Calculated properties

At the DFT (PBEsol) level, a neutral Al vacancy (next to 8 Al, 3 Nb and 1 Ta) in ordered Ta₀.₅Nb₀.₅Al₃ (#12) (periodic cell with 24 atoms) shows a near-Fermi-level density of states (DOS, window half-width ≈ 0.4 eV) of 0.386 states/eV per atom.